First-principles data

According to mBJ, monoclinic HfPtSe₄ [P2/m, #10] (remark: doubtful) has a CBM effective mass of 0.48 mₑ. At the HSE06@PBE level, WMoS2Te2 [Cm] (+1.5% biaxial strain in the (100) plane, other dimensions held) shows a calculated band gap Eg of 1.1 eV.